Computed values

* reaction Ru(EtCp)2* → Ru(EtCp)* + (EtCp)* on Al-terminated RuAl(100) precovered with 1.9 CH3CH(CH2)CH3 per nm², 1.61 nm² of surface per periodic cell: RPBE//rev-vdW-DF2 (remark: the path may rise further; only an estimate, as no saddle converged; the reactant is unbound in this method, so this means little) activation barrier from the adsorbed reactant 3.66 eV
* surface reaction CH3OH_ads → CH3O_ads + H_ads on Mo(110) with 7.1 × 10¹⁴ cm⁻² of preadsorbed CO, 1.12 nm² of surface per periodic cell: RPBE//rev-vdW-DF2 (remark: the barrier may be too high, as the path starts above the reactants' lowest state) activation barrier from the adsorbed reactant 0.52 eV, reverse activation barrier from the separately adsorbed products 1.35 eV, energy of the transition state less that on the clean surface, both relative to the gas 0.04 eV
* reaction Ru(C2H5)Cp(CO)2* → Ru(C2H5)(CO)2* + (Cp)* on Ru(0001) precovered with 3.8 NH per nm², 1.59 nm² of surface per periodic cell: RPBE//rev-vdW-DF2 (remark: DFT didn't follow the whole path; the reactant is unbound in this method, so this means little) activation barrier from the adsorbed reactant 0.64 eV
* the reaction Al(CH3CH(CH2)CH3)3* → Al(CH3CH(CH2)CH3)2* + CH3CH(CH2)CH3* on Al/Sc-terminated Al3Sc(111) precovered with 6.9 Cl per nm², 2.03 nm² cell: RPBE//rev-vdW-DF2 (remark: the layer rearranges into a higher form than its reference, and a lower one may exist; the reactant is unbound in this method, so this means little) activation barrier from the adsorbed reactant 0.89 eV
* the reaction Si2H6* → 2 SiH3* on Si-terminated Mo3Si(110) precovered with 3.7 PF3 per nm², 1.35 nm² cell: RPBE//rev-vdW-DF2 (remark: the layer rearranges into a higher form than its reference, and a lower one may exist; the saddle is mainly another motion than the bond's breaking; the reactant is unbound in this method, so this means little) activation barrier from the adsorbed reactant 0.29 eV
* H-transfer step from adsorbed C2H2 to the Rh(100) surface, C2H2* → CHC* + H*: optB88-vdW//rev-vdW-DF2 (remark: the same calculation in rev-vdW-DF2 missed its lab check) activation barrier from the adsorbed reactant 0.86 eV, energy of the transition state relative to the gas-phase reactant -2.34 eV
* Si3H8(ads) → SiH3SiHSiH3(ads) + H(ads) on RhSi(011) (MnP structure, b < a < c), Si termination, Si precoverage 12.6 nm⁻², 1.58 nm² of surface per periodic cell: RPBE//rev-vdW-DF2 (remark: the search may have missed a lower arrangement of the layer; the reactant is unbound in this method, so this means little) activation barrier from the adsorbed reactant 0.30 eV
* the reaction Al(CH3CH(CH2)CH3)Cl2* → AlCl2* + CH3CH(CH2)CH3* on Al/Cu-terminated η2-CuAl(001) (axes b < c < a): rev-vdW-DF2 (remark: this method missed its lab check) activation barrier from the adsorbed reactant 0.59 eV, energy of the transition state relative to the gas-phase reactant -1.64 eV